DFT results

Crystal	Space group	Case	Method	Volume [Å³/atom]
Sc₆BC	P2/m	(001) plane strained biaxially by -0.8%	PET-MAD-S 1.6 (machine-learned potential)	20.2